Computed values

| formula | space group | functional | result |
|---|---|---|---|
| KAuTe3 | C2/c | r2SCAN+rVV10 | effective mass of holes at an angle of 3° to [101] 0.18 m_0; hole mass along the b-axis 1.1 m_0; effective mass of holes at an angle of 12° to [10−1] 1.4 m_0 |
| Ca7IrN6 | Ibam | r²SCAN | a-axis hole effective mass 1.4 m_0; hole mass along the b-axis 7.6 m_0; mh* (∥ c) 37 m_0 |
| Li2Mn2OF6 | P-1 | r2SCAN+U | effective mass of holes at an angle of 20° to [1−10] 6.0 m_0; effective mass of holes at an angle of 8° to [110] 18 m_0 |
| Sr2PN3 | Cmce | r²SCAN | a-axis hole effective mass 0.75 m_0; hole mass along the b-axis 1.4 m_0; mh* (∥ c) 2.3 m_0 |
| Sr3MnTi2O9 | P-3m1 | r2SCAN+U | mh* (ab plane) 1.9 m_0; mh* (∥ c) 1.9 m_0 |
| BaOsO4I | C2/m | r2SCAN+rVV10 | hole effective mass at 2 degrees from the crystallographic c direction 1.9 m_0; hole effective mass at 2 degrees from the direction perpendicular to the bc plane 25 m_0 |
| Ca5P3F | P6_3/mcm | r²SCAN | mh* (ab plane) 0.34 m_0; mh* (∥ c) 0.13 m_0 |
| Cs2Cd2Se2S | C2/m | r2SCAN+rVV10 | hole mass along the b-axis 0.56 m_0; hole effective mass at 16° from the normal to the ab plane 2.5 m_0; hole effective mass at 16° from the a axis 20 m_0 |
| C8H4N2O2 | P2_1/c | r2SCAN+rVV10 | hole mass along the b-axis 1.1 m_0; effective mass of holes at an angle of 27° to [101] 2.2 m_0; hole effective mass along [10−1] 9.1 m_0 |
| Eu2SiSe4 | P2_1/m | r2SCAN+rVV10 | hole mass along the b-axis 22 m_0 |
| lanthanum oxyselenide | P6_3/mmc | r²SCAN | mh* (ab plane) 1.1 m_0; mh* (∥ c) 3.5 m_0 |
| UHSeBr | R3m | r2SCAN+rVV10 | mh* (ab plane) 3.6 m_0 |
| SrAlAmO4 | I4mm | r²SCAN | mh* (ab plane) 3.1 m_0 |
| Cs2Hg2PdCl8 | C2/m | r2SCAN+rVV10 | hole effective mass at 3 degrees from the crystallographic c direction 6.7 m_0; hole mass along the b-axis 12 m_0; hole effective mass at 3 degrees from the direction perpendicular to the bc plane 24 m_0 |
| LiTlCaO3 | P2_1/m | r²SCAN | hole effective mass along [101] 1.2 m_0; hole mass along the b-axis 3.2 m_0; hole effective mass along [10−1] 4.0 m_0 |
| Sr2CeZrO6 | P2_1/c | r²SCAN | hole effective mass at 5° from the normal to the ab plane 4.0 m_0; hole mass along the b-axis 5.6 m_0; hole effective mass at 5° from the a axis 5.6 m_0 |
| Na2MnO2 | C2/c | r2SCAN+U | hole effective mass at 4 degrees from the direction perpendicular to the bc plane 11 m_0; hole effective mass at 4 degrees from the crystallographic c direction 37 m_0 |
| CeBiO2Cl2 | P4mm | r2SCAN+U | mh* (ab plane) 29 m_0 |
| FeAm2SbO7 | Imma | r2SCAN+U | hole mass along the b-axis 1.6 m_0; mh* (∥ c) 5.6 m_0; a-axis hole effective mass 10 m_0 |
| chromic arsenate | Cmcm | r2SCAN+U | hole mass along the b-axis 3.5 m_0; a-axis hole effective mass 7.0 m_0 |
| BaBiO(BO3) | C2/m | r²SCAN | hole mass along the b-axis 2.3 m_0; effective mass of holes at an angle of 27° to [10−1] 5.5 m_0; effective mass of holes at an angle of 10° to [101] 46 m_0 |
| Cs3Na(O2)4 | I-42m | r²SCAN | mh* (ab plane) 34 m_0; mh* (∥ c) 50 m_0 |
| indium oxide fluoride | Pmmn | r2SCAN+rVV10 | hole mass along the b-axis 0.74 m_0; a-axis hole effective mass 3.1 m_0; mh* (∥ c) 21 m_0 |
| K5LiGe2O7 | P2_1/c | r²SCAN | mh* (∥ c) 12 m_0; hole mass along the b-axis 27 m_0; effective hole mass mh along the reciprocal axis a* 38 m_0 |
| Ca2RhSnO6 | P21/c | r²SCAN | hole effective mass at 2 degrees from the crystallographic c direction 2.6 m_0; hole mass along the b-axis 2.7 m_0; hole effective mass at 2 degrees from the direction perpendicular to the bc plane 18 m_0 |
| TlPb2NpCl8 | Pmmm | r2SCAN+rVV10 | hole mass along the b-axis 6.2 m_0 |
| CsBa2Nb3O10 | P4/mmm | r²SCAN | mh* (ab plane) 1.3 m_0 |
| BiCd2PaO6 | R3 | r²SCAN | mh* (ab plane) 2.1 m_0; mh* (∥ c) 1.6 m_0 |
| Al2WO6 | P-31m | r²SCAN | mh* (ab plane) 2.8 m_0; mh* (∥ c) 0.40 m_0 |
| Sn4GeSe5 | I4 | r2SCAN+rVV10 | mh* (ab plane) 0.22 m_0; mh* (∥ c) 0.35 m_0 |
| Na2MgMn2O6 | R-3 | r2SCAN+U | mh* (ab plane) 8.7 m_0; mh* (∥ c) 17 m_0 |
| CoRhF6 | P-1 | r2SCAN+U | effective mass of holes at an angle of 13° to [11−1] 4.9 m_0; hole effective mass along [1−1−1] 9.2 m_0; effective mass of holes at an angle of 8° to [1−11] 16 m_0 |